| crystal | case | theory | remark | result |
|---|---|---|---|---|
| amorphous SiO2 with 4.1 OH per nm², carrying the product of O-H* + Ru(EtCp)(dmpd) → O-Ru(EtCp)* + Hdmpd | reaction Ru(EtCp)* + H2 → RuH* + EtCpH, 1.45 nm² supercell, gas pressure 10 Pa | transition-state theory on HSE06-D3(BJ)//r2SCAN+rVV10 | not checked against measurements; one patch of a glass that a learned potential made; the precursor's own reaction is doubtful; the reference surface isn't in its lowest form; the reference surface relaxed to a lower form; the saddle may be that of another motion; the slab has a lower form; with estimated vibrations | Arrhenius activation energy of the reaction from the adsorbed state at 250 °C 1.57 eV; log10 of the first-order rate constant for reaction of the adsorbed species, in s⁻¹, at 250 °C -2.4; log10 kr (reverse reaction, kr in s⁻¹) at 250 °C 2.8; base-10 logarithm of the per-site forward rate in s⁻¹ at 250 °C, assuming no reverse reaction -9.5 |
| OH-terminated amorphous Al₂O₃ (7.2 OH nm⁻²) | reaction O-H* + MoO2Cl2 → O-MoO2Cl* + HCl at a full inhibitor layer of 1,2,4-triazole (bound by triazole + OH* → C2H2N3* + H2O; 2.7 per nm²), 1.11 nm² supercell, gas pressure 10 Pa | transition-state theory on r2SCAN+rVV10 | not checked against measurements; from a constrained structure, not a true saddle; one patch of a glass that a learned potential made; the slab has a lower form; with estimated vibrations | Arrhenius activation energy of the reaction from the adsorbed state at 400 °C 0.98 eV; log10 of the first-order pre-exponential factor for reaction of the adsorbed species in s⁻¹ at 400 °C 13.2; log10 of the first-order rate constant for reaction of the adsorbed species, in s⁻¹, at 400 °C 5.9; log10 kr (reverse reaction, kr in s⁻¹) at 400 °C 11.0; log10 of the reaction probability at 400 °C -2.3 |
| a-Si₃N₄ with 4.3 NH₂/nm² and 4.3 NH/nm² | reaction N-H* + MoCl5 → N-MoCl4* + HCl at a full inhibitor layer of pinacolborane (bound by HBpin + H* → BC6H12O2* + H2; 1.7 per nm²), 1.16 nm² supercell, gas pressure 10 Pa | transition-state theory on r2SCAN+rVV10 | not checked against measurements; its edge-sharing tetrahedra may be unusually reactive; one patch of a glass that a learned potential made; the slab has a lower form; with estimated vibrations | Arrhenius activation energy of the reaction from the adsorbed state at 400 °C 0.92 eV; log10 of the first-order pre-exponential factor for reaction of the adsorbed species in s⁻¹ at 400 °C 11.6; log10 of the first-order rate constant for reaction of the adsorbed species, in s⁻¹, at 400 °C 4.7; log10 of the reaction probability at 400 °C -6.0 |
| OH-terminated amorphous HfO₂ (6.7 OH nm⁻²) | reaction O-H* + Ru(EtCp)(dmpd) → O-Ru(EtCp)* + Hdmpd (Ru(EtCp)(dmpd) = (2,4-dimethylpentadienyl)(ethylcyclopentadienyl)ruthenium), 1.19 nm² supercell, gas pressure 10 Pa | transition-state theory on rev-vdW-DF2//r2SCAN+rVV10 | this method missed its lab check on sticking probabilities; one patch of a glass that a learned potential made | Arrhenius activation energy of the reaction from the adsorbed state at 250 °C 1.25 eV; log10 of the first-order rate constant for reaction of the adsorbed species, in s⁻¹, at 250 °C -0.1; log10 kr (reverse reaction, kr in s⁻¹) at 250 °C 7.1; log10 of the reaction probability at 250 °C -8.3 |